{"formula": "P at the coincidence interface of Ir(111) with N-terminated TiN(111)", "case": "one solute atom per 1.02 nm², matched at 16:13 surface cells, rotated by 13.9°, TiN strained by 0.8% and 0.8%", "xc": "RPBE", "remark": "the same calculation in r2SCAN missed its lab check; an idealized interface, with no sites tried inside the TiN", "Δ(2γ_int) per solute atom in the Rice-Wang model, solute on the Ir fracture surface (negative = embrittling) [eV]": -0.30}
{"formula": "thermal ALD of IrAl on Al/Ir-terminated IrAl(110) from Ir(EtCp)(cod), then AlH3(N(CH3)3)", "case": "doses: 10 Pa for 2 s then 100 Pa for 10 s, with 5 s purges, cod: 1,5-cyclooctadiene", "xc": "a mean-field microkinetic model on optB88-vdW//rev-vdW-DF2 (worse than guessing on published processes)", "remark": "this model missed its lab check; the model has no sink for the precursor's carbon, so any that stays limits growth; the cycles deposit an excess of the co-reactant's metal, with solid AlN favoured; the co-reactant alone keeps depositing its own metal", "net Al deposition per ALD cycle at 100 °C [atoms/nm²]": 7.7, "net Ir deposition per ALD cycle at 100 °C [atoms/nm²]": 0.00, "net Al deposition per ALD cycle at 300 °C [atoms/nm²]": 460000, "net Ir deposition per ALD cycle at 300 °C [atoms/nm²]": 0.0073}
{"formula": "titanium silicate model compound Si(OH)₃-OTi(OH)₃ undergoing neutral Si–O hydrolysis in aqueous medium", "case": "associative pathway in pure water, 3 extra explicit H2O", "xc": "PBE0-D3(BJ)/SMD//B3LYP-D4", "remark": "this method missed its lab check; the change with temperature is unreliable; the metal has fewer neighbors than in many solids, so may react far more easily than its film; the metal may hold too few waters; forms with a further bridge, which can be much lower, were left out", "log10 k (Eyring, per bond, k in s⁻¹, 80 °C, pure water)": 0.6, "log10 k (Eyring, per bond, k in s⁻¹, 160 °C, pure water)": 1.1}
{"formula": "interstitial H in amorphous In-Zn-O with an In/Zn atomic ratio of 1/3", "case": "in charge state +1, bonded as H–O(Zn)3 with O–Zn distances 2.01, 2.01, 2.04 Å, next O 2.02 Å from H", "xc": "r2SCAN", "remark": "a learned potential made the glass; this method's wavenumbers just missed their lab check", "harmonic wavenumber of the O–H stretching mode [cm^-1]": 3591, "d_O-H [Å]": 0.971, "Bader charge on H [e]": 0.57}
{"formula": "cubic strontium titanate", "case": "La substituting for Ti (La_Ti)", "xc": "DD-RSH-CAM", "remark": "less sure for a partly filled d or f shell; this method missed its lab check", "(+/-) transition level above the valence band [eV]": 1.45, "(+/-) transition level below the conduction band [eV]": 2.82}
{"formula": "amorphous Ga2O3", "case": "O atom (bonded to 3 Ga; 3.27 Å from the defect) (the higher in coupling of 2 such) at interstitial H (charge +1; as a hydroxyl; nearest metals Ga at 2.4 Å, Ga at 2.5 Å, Ga at 2.6 Å, Ga at 2.7 Å and Ga at 3.2 Å)", "xc": "r2SCAN", "remark": "such values missed their lab check; a learned potential made the glass", "¹⁷O C_Q [MHz]": 4.85, "quadrupolar asymmetry": 0.08}
{"formula": "Y₃GaC", "sg": "Pm-3m, No. 221", "case": "DFT-r2SCAN optimised crystal structure", "xc": "HSE06", "remark": "its Fermi surface is small, so slight doping could change this greatly", "specific Sharvin conductance, (001) plane [×10¹⁵ S/m²]": 0.0291, "specific Sharvin conductance, (110) plane [×10¹⁵ S/m²]": 0.0264, "specific Sharvin conductance, (111) plane [×10¹⁵ S/m²]": 0.0269}
{"formula": "gas-phase reaction MoO2Cl2 → MoOCl2 + O", "xc": "PBE0-D3(BJ)", "r(Mo-O), leaving ligand, reactant geometry [Å]": 1.660, "total WMBO to the leaving ligand": 1.88, "relaxed stretching force constant of the bond being broken [N/m]": 878, "q_Bader(LG), reactant (LG = leaving group) [e]": -0.75, "electronic bond dissociation energy without fragment relaxation [kJ mol⁻¹]": 625}